Calculations on a Br-for-Se substitution (site 1 of 2) in α-gold monoselenide (1/12 substitution) with rVV10 yield a substitution energy of 0.02 eV.

With PBE+D3(BJ), we obtain for a P-for-C substitution in Si2CGe (space group P3m1, no. 156) (1/9 substitution) a density of states within about 0.4 eV of the Fermi level of 0.146 states/eV per atom.

Calculations on MoSSe (space group Cm, no. 8) with PBE+D3(BJ) yield a formation energy of -0.85 eV per atom.

With DFT (PBE), we obtain for a (100) slab of hafnium vanadium oxide (HfVO4) (space group Cmmm, no. 65) (film thickness 13.1 Å) an electron affinity of 6.16 eV.